Computed values

Q: What does DFT-r2SCAN give for the Σ3 [1-10] (77-5)/(-1 -1 11) asymmetrical tilt grain boundary in diamond-structure silicon (remark: a lower structure may exist; may depend on the cell's size)?
A: The nearest-neighbour Si–Si distance is 2.29 Å.